{"formula": "TiAl5", "sg": "Cm", "xc": "DFT (PBEsol)", "λe-ph": 0.385, "electron MFP at 300 K [nm]": 8.962}
{"formula": "MgBeGe2P4", "sg": "I-4", "case": "on the lattice of MgBeSi2P4", "xc": "HSE06 hybrid DFT", "calculated smallest valence-to-conduction band gap at the same k-point [eV]": 1.856}
{"formula": "CsCaCO3F", "sg": "P-6m2", "xc": "r2SCAN meta-GGA", "remark": "doubtful", "harmonic average of the effective mass of holes over crystal directions [m0]": 1.725}
{"formula": "Na3ClF2", "sg": "P-3m1", "xc": "DFT-LDA", "second-order elastic constant C33 [GPa]": 69.98, "second-order elastic constant C44 [GPa]": 33.75, "ν (Hill average)": 0.250, "longitudinal sound velocity vl (polycrystalline) [km s⁻¹]": 5.492, "vt (polycrystal) [km s⁻¹]": 3.173, "Debye temperature from elastic wave velocities [K]": 431.6}
{"formula": "TaNiSi", "sg": "F-43m", "case": "-2% equibiaxial strain in (001)", "xc": "HISS", "cell volume per atom [Å3/atom]": 14.4}
{"formula": "GaAl4As4Sb", "sg": "I-4m2", "xc": "evGW0@PBEsol", "calculated Eg [eV]": 1.61}
{"formula": "Lu3O4Br", "sg": "P4/mmm", "xc": "r2SCAN meta-GGA", "lowest ω_opt(Γ) (< 0 if imaginary) [cm-1]": -48.36, "ε∞ (isotropic average)": 4.151, "n_avg (long-wavelength limit, mean over directions)": 2.038, "birefringence (ne − no)": -0.172}
{"formula": "IrNiCuAl", "sg": "F-43m", "xc": "DFT (PBEsol)", "remark": "without LO-TO splitting", "maximum zone-center phonon frequency (no LO-TO splitting) [cm-1]": 324}